First-principles data

formula, system, theory, force pulling the Ge back (at 115.92 fs) [eV/Å], force pulling the Ge back (at 147.72 fs) [eV/Å], force pulling the Ge back (at 179.51 fs) [eV/Å]
bare Si0.5Ge0.5(100)-p(2×2) with asymmetric dimers, "recoil ejection of Ge from the surface, individual trajectory of germanium recoiling perpendicularly outward from 0.05 Å below the slab's highest atom, initial kinetic energy 8.459 eV, 3 Ge–Si bonds to the surface, 0 K, 1.22 nm² cell", r2SCAN molecular dynamics, 0.93, 0.50, 0.20